Crystal  System  Functional  Remark  Result
structurally amorphous Ti₃₆Si₅₄O₁₀  structure obtained by quenching the liquid  GGA-PBEsol  not fully relaxed; a learned potential made the glass  density of states at the Fermi level 0.51 states/(eV atom)
α-quartz silicon(IV) oxide  pair made of arsenic at the silicon position and sulfur at the oxygen position, charge 0, spin 1/2, about C1 symmetry, nucleus: O with 1 Si at 1.63 Å and 1 As at 1.75 Å, 3.2 Å from the atom with the most spin  PBEsol on HSE06 geometries  -  isotropic part of the ¹⁷O hyperfine tensor -28.2 MHz; anisotropic ¹⁷O hyperfine coupling constant b (A∥ = a + 2b) -5.32 MHz; ¹⁷O CQ -7.09 MHz; net unpaired spin inside the atomic Voronoi polyhedron 0.030 electrons
amorphous Ga-Zn oxide (Ga:Zn = 1:5)  Zn atom (bonded to 4 O; 3.48 Å from the defect) at an O vacancy (charge +2; the missing O was bonded to 1 Ga and 2 Zn; nearest metals Zn at 2.2 Å, Zn at 2.3 Å, Ga at 2.7 Å, Ga at 3.1 Å and Zn at 3.3 Å)  HSE06 on r2SCAN geometries  such values missed their lab check; a learned potential made the glass; includes a lasting rearrangement of the glass  ⁶⁷Zn quadrupolar coupling constant C_Q -13.7 MHz
the gas-phase ligand exchange PtHCl(CO)2 + BH3 → PtH2(CO)2 + BH2Cl  -  PW6B95-D3(BJ)//ωB97X-D3(BJ)  not checked against measurements  298 K reaction enthalpy -56.0 kJ/mol